{"formula": "demicheleite-(Cl) (BiSCl)", "xc": "DD-RSH-CAM with spin-orbit coupling", "calculated DD-RSH-CAM minimum direct gap minus fundamental gap [eV]": 0.10}
{"formula": "Ruddlesden-Popper CdCs2Cl4", "xc": "DD-RSH-CAM with spin-orbit coupling", "calculated DD-RSH-CAM minimum direct gap minus fundamental gap [eV]": 0.33}